Simulation summary

orthorhombic Ti5VRh6 in #71 | r2SCAN | average volume per atom 15 Å^3/atom
Zr4TaAl3 in I4/mcm, (411) surface | r2SCAN (remark: on (411), O next to Zr, H to Ta) | DFT-r2SCAN reaction barrier for H2O dissociation from the adsorbed molecular precursor 0.22 eV | transition-state energy ETS for dissociative adsorption of H2O (r²SCAN) -0.861 eV
ScIn(BO3)2 in R-3, gap: HSE06, wavelength: 589, thickness: 500 | r²SCAN with independent particles and HSE06's gap, where absorption reaches 1 per μm (remark: by direct transitions alone, 0.33 eV above the indirect gap) | photon energy at α = 1 × 10⁴ cm⁻¹ 6.31 eV
rhombohedral Ca2FeNi16 in #160 | r2SCAN | formation energy from the elements -0.1 eV/atom
PtGe2 in Pnnm | r2SCAN | density 10.64 g/cc | decomposition energy (negative if stable) 16 meV atom⁻¹ | crystal binding energy relative to isolated atoms 4.80 eV/atom | DOS at the Fermi level 0.34 per eV per atom
Cu2Ge3O8 in C2/m | r²SCAN+U | maximum local magnetic moment 0.73 μ_B | μ0M 0.00 T | FM stabilisation energy against the most favourable competing order -3 meV per magnetic atom
rhombohedral CaMgO2 in #166 | NEVPT2 | Ni²⁺ ³A_2 → ³T_2 transition energy 0.984 eV | Ni²⁺ ³A_2 → ³T_1(F) transition energy 1.67 eV | Ni(II) ³T1(P) d–d band energy 3.27 eV
tetragonal Ba4In2Te2Se5 in #127 | DD-r²SCANH with spin-orbit coupling | energy by which the lowest direct gap exceeds the band gap with the DD-r2SCANH functional 0.03 eV
tetragonal Mg4Hg11CrS16 in #121, (110)-oriented surface | r²SCAN+rVV10 | specific surface energy 0.5 J m⁻²
Ba3Fe3SbSi2O14 in P321, ion: Cu, by: interstitial, directions: 1 | r²SCAN (on a learned potential's structures, which DFT didn't relax again where its forces were small, with any size correction from that potential's own relaxations) | interstitial Cu migration barrier along the lowest-energy path 0.92 eV
tetragonal RbVN2 in #122, neutral v(V), V-rich conditions | r2SCAN | defect formation enthalpy ΔHf 8.1 eV
Pb2O(SO4) in C2/m | r2SCAN | formation energy from the elements -1.5 eV/atom [experiment: formation enthalpy = -1182 kJ/mol (lanarkite, 298 K)]
monoclinic Mg2Ni3O8 in #12 | HSEsol | formation energy from the elements -1.5 eV/atom
monoclinic Cu3NiO6 in #10 | r2SCAN | G-modulus 58 GPa | elastic modulus (E) 159 GPa
tetragonal Sr2Cu6P5 in #139 | r2SCAN | magnetic moment 0.0 μ_B/atom
Sc5Te6 in C2/m | r²SCAN+rVV10 | K0 56 GPa